{"compound": "clean C54 TiSi2(001) surface", "system": "surface Ti atom (bonded to 7 Si, and to F and N of the adsorbate; 0.1 Å above the adsorbate-free surface's top heavy atom) beside reacted NF3 (split into N (on Si and Ti), F (on Si) and 2 × F (on Ti)), coverage 0.64 per nm²", "method": "r2SCAN ΔSCF on r2SCAN+rVV10 geometries", "remark": "its lab check passed, but had no case like this; the thin slab distorts; the surface is metastable, as it has a lower form; other products may be lower", "ΔEB(Ti 2p3/2) relative to the substrate line [eV]": 1.22, "initial-state term of ΔEB(Ti 2p3/2) relative to the substrate line [eV]": 1.49, "final-state relaxation term in BE(Ti 2p3/2) − BE(substrate Ti 2p3/2) [eV]": -0.27}
{"compound": "clean TiN(100)", "system": "surface Ti atom (bonded to 5 N, and to O of the adsorbate; level with the adsorbate-free surface's top heavy atom) beside intact adsorbed N2O, coverage 0.86 per nm²", "method": "PBEsol ΔSCF on r2SCAN+rVV10 geometries", "remark": "its lab check passed, but had no case like this; at best metastable, as a reacted form is lower", "ΔEB(Ti 2p3/2) relative to the substrate line [eV]": 0.33}
{"compound": "clean (110) face of TiO2 in the rutile structure", "system": "surface Ti atom (bonded to 5 O, and to O of the adsorbate; 1.2 Å below the adsorbate-free surface's top heavy atom) beside the adsorbed product of the step MoO2Cl2 → MoO2Cl* + Cl*, coverage 0.87 per nm²", "method": "HSE06 ΔSCF on r2SCAN+rVV10 geometries", "remark": "its lab check passed, but had no case like this; the product may have lower forms; less sure for a transition metal in a compound", "ΔEB(Ti 2p3/2) relative to the substrate line [eV]": 0.30}